Task: estimate the PBEsol result for hexagonal BaMg2 [P6_3/mmc] (geometry optimized at the r²SCAN level).
Answer: specific Sharvin conductance, (0001) plane 0.199 ×10¹⁵ S/m², specific Sharvin conductance, (10-10) plane 0.369 ×10¹⁵ S/m², specific Sharvin conductance, (11-20) plane 0.377 ×10¹⁵ S/m² and specific Sharvin conductance, (10-11) plane 0.343 ×10¹⁵ S/m²

Q: What does r2SCAN + spin-orbit coupling give for Nb3In [Pm-3n] (r2SCAN structure) (remark: the lattice has imaginary phonons at 295 K in one or more functionals)?
A: The ρ₀λ figure of merit in the constant-mean-free-path approximation is 8.78 ×10⁻¹⁶ Ω m².

Q: What does r2SCAN+rVV10 give for a vacuum-separated HfO2 (111) slab containing 5 cation layers and constructed from the monoclinic structure (space group P21/c) (O → 2 F substitution, 2 per 49 Å² on each side) (remark: not checked against measurements)?
A: The layer-averaged cation Bader charge (cation layer 1 from the surface, mean of top and bottom) is 2.68 e, the layer-averaged cation Bader charge (cation layer 2 from the surface, mean of top and bottom) is 2.65 e and the layer-averaged cation Bader charge (cation layer 3 from the surface, mean of top and bottom) is 2.65 e.

Q: What does ωB97M-V/SMD//B3LYP-D4 with no outer waters give for the aqueous [GeCl4(OH)2]²⁻ ion (octahedral coordination, spin singlet)?
A: The HOMO energy is -9.245 eV, the E_LUMO (possibly a diffuse state) is 0.429 eV, the continuum solvation energy is -731.4 kJ/mol and the dipole moment μ about the centre of mass is 0.96 D.

Q: What does ωB97M-V//ωB97X-D3(BJ) give for the NCl + Cl⁺ + 2e⁻ channel in the electron ionization of gas-phase NCl2 (remark: not checked against measurements)?
A: The thermochemical threshold at 0 K is 14.95 eV.

Q: What does LC-ωPBE-D3(BJ)/SMD//B3LYP-D4 give for the aqueous cleavage of the Sb-O bond of Sb(OH)2-OSb(OH)2 (a cluster model of the native oxide of a III-V compound of Sb) by F⁻ (3 additional explicit H₂O, etchant at 1 mol L⁻¹, alternative pathway (associative) rather than the lowest found) (remark: this method missed its lab check; rough, as a constrained structure stands in for a saddle)?
A: The overall free-energy barrier ΔG‡ (25 °C, largest climb from the reactants or any earlier minimum) is 73.6 kJ/mol.

Task: estimate the non-spin-polarized r2SCAN+rVV10//rev-vdW-DF2 in VASP result for the elementary step N(CH3)3* → CH3N(CH2)CH3* + H* on the IrAl(110) surface (remark: the same calculation in rev-vdW-DF2 missed its lab check; these minima needn't be the lowest).
Answer: intrinsic forward barrier from the minimum immediately before the transition state 0.330 eV and Ea,rev from the local minimum directly following the TS 0.374 eV

Q: What does optB88-vdW//r2SCAN+rVV10 give for the reaction SiPh(OMe)3 → C9H13O3Si* + H* (by C-H scission; SiPh(OMe)3 = trimethoxy(phenyl)silane) on pristine Mo(110) (simulation cell cross-section 1.12 nm²) (remark: r2SCAN+rVV10 missed its lab check on barriers; crowded by its periodic images)?
A: The activation barrier from the adsorbed state is 0.89 eV and the energy of the transition state with respect to the separated reactants is -2.92 eV.

Q: What does HSE06-D3(BJ)//r2SCAN+rVV10 give for the reaction [C2H3O2]* + TiCl4 → Cl* + [C2H3O2]TiCl3 at a full inhibitor layer of acetic acid (bound by AcOH + OH* → C2H3O2* + H2O; 3.4 per nm²) on a-SiO2 (4.1 OH/nm²) (simulation cell cross-section 1.45 nm²) (remark: not checked against measurements; one patch of a glass that a learned potential made; the separated products may be too high; the slab has a lower form)?
A: The ΔEr for non-interacting reactants going to non-interacting products is 0.26 eV.

Q: What does r2SCAN+rVV10 give for a surface Si atom (bonded to H and 3 C; level with the surface's top heavy atom; one of 12 alike) of 4H-SiC(0001) slab with one H atom bonded to each top-layer Si atom?
A: The length of the Si–H bond is 1.49 Å and the length of the Si–C bond is 1.88 Å.

Q: What does r2SCAN+rVV10 give for polar orthorhombic (space group No. 29) Hf0.5Zr0.5O2 with Mg on 3.12% of cation sites, compensating V_O on 1.56% and uncompensated V_O on 3.12% of O sites (zero external stress, random alloy modelled by one Zr16Hf15MgO61 SQS)?
A: The effective CN of Mg is 5.7, the mean bond distance of Mg to its bonded neighbours is 2.121 Å, the effective CN of Hf is 6.5, the mean bond distance of Hf to its bonded neighbours is 2.124 Å, the effective CN of Zr is 6.4 and the mean bond distance of Zr to its bonded neighbours is 2.141 Å.

Q: What does r2SCAN + harmonic transition-state theory give for a regular As-As bond near the interface of Al2O3 on As-terminated In0.5Ga0.5As(001) (1.2 Å into the In0.5Ga0.5As from interface 1, the upper As-terminated (001) face of In0.5Ga0.5As against Al2O3, total charge 0, reaction: among the atoms of As-As + HF, a step that breaks As-As, Al-O and F-H and forms As-As, As-H, Al-F and Al-F) (remark: one path at one site in one model; a more direct path may be much lower; an end point may not be fully relaxed; the path dips below its start; only H's modes are counted, with one too many at the saddle; no tunnelling; not checked against measurements)?
A: The KIE (kH/kD) of the forward reaction at 125 °C is 1.3 and the KIE (kH/kD) of the forward reaction at 400 °C is 1.2.

Task: estimate the r2SCAN+rVV10 result for monolayer SnS2 on a polar monolayer of α-In2Se3-type Ga2Se3 (1×1 on 1×1 cells, the polar layer strained to fit, the polar layer's dipole away from SnS2, which lies on its sixfold side) (remark: not checked against measurements).
Answer: valence band edge relative to the vacuum level above the top surface (at 0.24 of the distance from Γ to M) -6.118 eV, VBM weight on layer 1 from the bottom 100 %, VBM weight on layer 2 from the bottom 0.00 %, E_CBM at M w.r.t. the vacuum above the top surface -5.166 eV, layer-projected weight of the conduction band minimum (CBM) on layer 1 from the bottom 6 % and layer-projected weight of the conduction band minimum (CBM) on layer 2 from the bottom 94 %

Task: estimate the optB88-vdW//rev-vdW-DF2 result for an adlayer of atomic Si on Si-terminated HfSi(210) (axes b < c < a) (cell cross-section 1.07 nm^2) (remark: not checked against measurements).
Answer: mean reaction energy per adsorbate for forming the adlayer from SiH4(g) and H2(g), at 0.9 nm⁻² 0.05 eV, mean reaction energy per adsorbate for forming the adlayer from SiH4(g) and H2(g), at 15.0 nm⁻² -0.18 eV, mean reaction energy per adsorbate for forming the adlayer from SiH4(g) and H2(g), at 16.8 nm⁻² -0.05 eV and mean reaction energy per adsorbate for forming the adlayer from SiH4(g) and H2(g), at 18.7 nm⁻² 0.09 eV

Q: What does PBEsol ΔSCF on r2SCAN+rVV10 geometries give for an N atom (bonded to 2 C and Hf) of intact adsorbed Hf(NMe2)4 on bare MgO(100) (coverage 0.71 per nm²) (remark: not checked against measurements)?
A: The N 1s core-electron binding energy shift (ΔCEBE) relative to N coordinated by 2 C and one Hf in the free TDMAH molecule is -1.02 eV.

Q: What does r2SCAN+rVV10//rev-vdW-DF2 give for Cu(acac)2 adsorbed on Al-terminated θ-CuAl2(001) precovered with 21.9 Cu per nm² (1.83 nm² cell, acac: acetylacetonate) (remark: the same calculation in rev-vdW-DF2 missed its lab check on clean surfaces; the surface itself rearranges; the layer rearranges into a lower form than its reference; an adsorbed state may be short-lived; it may split as it lands; the layer is metastable)?
A: The energy of adsorption (negative = exothermic) is -4.28 eV.

Q: What does PBEsol give for Ru ad-cluster of 6 atoms on Ti(0001) (minimum-energy configuration found, non-reacted with the surface) (remark: the same calculation in r2SCAN+rVV10 missed its lab check; includes a change of the slab's own moment; a larger cell may hold a lower, longer shape; the program warned about an electronic state; the slab's magnetism may be an artefact)?
A: The reaction energy for cluster(N) → cluster(N−1) + isolated adatom, all adsorbed is -0.02 eV.

Q: What does r2SCAN give for a Zn atom (bonded to 5 O; 2.29 Å from the defect) at an O vacancy holding one H (charge -1; as H on metal; the missing O was bonded to 2 In and 2 Zn; nearest metals In at 2.1 Å, Zn at 2.2 Å, Zn at 2.3 Å, In at 2.4 Å and In at 2.8 Å) in a-InGaZnO (In:Ga:Zn = 4:2:3) (remark: not checked against measurements; a learned potential made the glass; it may ionize in a larger cell; metals trap two of the electrons, and in HSE06 such forms are almost never as stable as charge +1; without the cell's charged background, about 0.2 eV higher per unit of positive charge; with the core hole its sign may differ)?
A: The initial-state contribution to the Zn 1s binding energy shift from the average over Zn atoms in the defect-free film is 0.07 eV and the initial-state Zn 1s core-level binding energy shift relative to the same atom in the defect-free structure is 0.29 eV.

Task: estimate the RPBE on rescaled rev-vdW-DF2 geometries result for Ge in place of one Si atom 0.6 Å below the Si-terminated hexagonal MoSi2(10-11) surface (remark: the same calculation in rev-vdW-DF2 missed its lab check on pure metals).
Answer: Ge_Si defect formation energy with chemical potentials from solid Ge and solid Si -0.04 eV and segregation energy E_seg with respect to the same type of site at a depth of 4.5 Å (negative if this site is favoured) -0.76 eV

Q: What does r2SCAN+rVV10 give for wurtzite GaN alloyed with Yb at 4.17% of the cation sites (zero stress, single Ga46Yb2N48 SQS, homogeneous polarization switching via the nonpolar h-BN-like phase) (remark: not checked against measurements)?
A: The energy barrier to polarisation reversal, ΔEb is 454.2 meV per formula unit, the energy of the polarization-reversed state with respect to the starting state, for a fixed dopant arrangement is 0.0 meV per formula unit and the switched charge density along c divided by two (Ps) is 131.6 μC/cm2.

Q: What does RPBE//rev-vdW-DF2 give for CHNC/Ru(10-11) (remark: the same calculation in rev-vdW-DF2 missed its lab check)?
A: The energy of formation from CH4(g), NH3(g) and H2(g) is 3.74 eV.

Task: estimate the ωB97X-D3(BJ) result for gaseous HCNH⁺ (singlet, cation of: iminomethyl radical).
Answer: d(C-H) 1.084 Å, distance between C and N 1.129 Å and d(N-H) 1.016 Å

Task: estimate the LC-ωPBE-D3(BJ)/SMD//B3LYP-D4 result for the aqueous-phase peracetic acid oxidation of the Ge-Si bond in a Ge(SiH3)F2-SiH3 cluster representing SiGe (3 more waters included explicitly, 1 mol dm⁻³ etchant, oxidation proceeds stepwise) (remark: this method missed its lab check; ωB97M-V's barriers for Ge and SiGe are far above those from measured etch rates).
Answer: overall free-energy barrier ΔG‡ (25 °C, largest climb from the reactants or any earlier minimum) 94.9 kJ/mol and log10 of the pseudo-first-order Eyring rate constant per bond in s⁻¹ at 25 °C and 1 mol/L etchant -3.8

Q: What does HSE06 on r2SCAN geometries give for an O atom (bonded to 1 In, 2 Ga and 1 Zn; 3.61 Å from the defect) at interstitial H (charge +1; as a hydroxyl; nearest metals Ga at 2.3 Å, Zn at 2.4 Å, Ga at 2.5 Å, Zn at 2.7 Å and Ga at 2.9 Å) in amorphous In-Ga-Zn oxide (In:Ga:Zn = 1:2:1) (remark: such values missed their lab check; a learned potential made the glass)?
A: The ¹⁷O NMR quadrupolar coupling parameter C_Q is -2.60 MHz.

Q: What does rev-vdW-DF2 give for the dissociation of Sc(CH3C(CH2)CH3)I2* into ScI2* and CH3C(CH2)CH3* on Al/Sc-terminated Al3Sc(111) (remark: this method missed its lab check)?
A: The forward activation barrier from the adsorbed reactant is 0.70 eV.

Q: What does PBEsol ΔSCF on r2SCAN+rVV10 geometries give for a surface Si atom (bonded to 2 Si, and to 2 O and Ru of the adsorbate; 0.1 Å above the adsorbate-free surface's top heavy atom; one of 2 alike) beside reacted RuO4 (split into Ru (on Si), 2 × OH (with H from the slab, on Si) and 2 × O (on Si)) on hydrogen-passivated Si(111) surface with one H per outermost Si atom (areal coverage of 0.87 per square nanometer) (remark: its lab check passed, but had no case like this; other products may be lower)?
A: The Si 2p3/2 binding energy (referenced to the vacuum level of the adsorbate-free surface, calibrated to one measured line) is 105.23 eV and the XPS chemical shift of Si 2p3/2 from the substrate component is 1.10 eV.

Q: What does r2SCAN+rVV10//rev-vdW-DF2 give for the reaction chd* → cyclo[CH2CHCHCHCHCH]* + H* on Si-terminated Mo5Si3(110) (chd: 1,3-cyclohexadiene) (remark: the same calculation in rev-vdW-DF2 missed its lab check; the barrier may be too low, as DFT didn't follow the whole path)?
A: The forward activation barrier from the adsorbed reactant is 1.10 eV and the Ea,app (from the gas-phase reactant) is -0.93 eV.

Task: estimate the PBEsol on rescaled r2SCAN geometries result for a free-standing 0.94 nm diameter [111] nanowire of cubic W [Im-3m] (12 atoms per unit cell) (remark: this method missed its lab check on elements' work functions).
Answer: work function Φ 4.52 eV

Q: What does r2SCAN give for interstitial C near the interface of SiO2 on the polar faces of 4H-SiC (0.9 Å into the amorphous SiO2 from interface 2, the C face, (000-1), of 4H-SiC against SiO2, bonded to 2 O + 1 Si at charge +1, bonded to 2 O + 2 Si at charge -2) (remark: one site in one model; includes a wider rearrangement of the stack; the defect moves or rebonds away from this site; its depth differs with its charge; the same calculation in HSE06 missed its lab check)?
A: The effective U for charge state 0 is 3.53 eV.

Task: estimate the HSE06 result for an O vacancy holding two H in amorphous In-Zn oxide (In:Zn = 1:2) (remark: a learned potential made the glass; not checked against measurements; a larger cell would probably lower r2SCAN's barrier at some sites).
Answer: between-site standard deviation of the lowest one-step barrier height ΔE‡ for converting a pair of M–H species to H2 (net charge 0) 0.26 eV and standard deviation over sites of the lowest single-jump migration barrier (two metal–H to one metal–H plus OH, charge 0) 0.35 eV

Q: What does transition-state theory on optB88-vdW//r2SCAN+rVV10 give for the reaction N-H* + Hf(OtBu)4 → N-Hf(OtBu)3* + tBuOH (Hf(OtBu)4 = tetrakis(tert-butoxo)hafnium) at a full inhibitor layer of acetic acid (bound by AcOH + NH2* → C2H3O2* + NH3; 4.3 per nm²) on amorphous Si3N4 surface with 4.3 NH2 nm⁻² and 4.3 NH nm⁻² (A = 1.16 nm², P = 10 Pa) (remark: not checked against measurements; from a constrained structure, not a true saddle; its edge-sharing tetrahedra may be unusually reactive; one patch of a glass that a learned potential made; the slab has a lower form; with estimated vibrations)?
A: The base-10 logarithm of the reactive sticking coefficient, 250 °C is -23.1.

Task: estimate the HSE06+rVV10 on r2SCAN+rVV10 geometries result for an In adatom on suspended graphene containing a divacancy (DV) (remark: the same calculation in r2SCAN+rVV10 missed its lab check).
Answer: Eb at the lowest-energy site, relative to the free atom (positive = bound) 2.49 eV, transition-state energy for penetration relative to the free atom -1.22 eV, energy change from an adatom on the pristine sheet to the most stable site -1.55 eV and energy of the penetration transition state referenced to the adatom on the pristine sheet -0.28 eV